Formula & Symmetry & Case & Theory & Remark & Work function [eV] \\
\hline
Ba2IrO4 & I4/mmm & (100) surface, 6.0 Å film & SCAN+rVV10 & - & 3.28 \\
MgPSe3 & - & point defect Si_{P} in a sheet, 25% Si doping & SCAN+rVV10 & doubtful & 6.53 \\
Ag2CuSnTe4 & I-42m & (100) surface, 15.3 Å thick film & r2SCAN meta-GGA & - & 4.94 \\
Au5Pt4 & I4/mmm & (110) surface, 18.1 Å thick film & r2SCAN meta-GGA & - & 5.65 \\
CaCuMg & Pbcm & (100) surface, 11.4 Å thick film & r2SCAN meta-GGA & - & 2.79 \\
Mo4Nb & - & slab model of the (010) surface, approx. thickness: 9 Å, orientation: {110} (parent cubic basis) & HSE06 hybrid DFT & - & 4.60 \\
Ti2Co3Ga & P-3m1 & (10-10) surface, 3.5 Å film & WC & doubtful & 3.70 \\
Ga3Nb4Ta & I4/mcm & (101) surface, 11.3 Å thick film & HSE06 hybrid DFT & - & 4.05 \\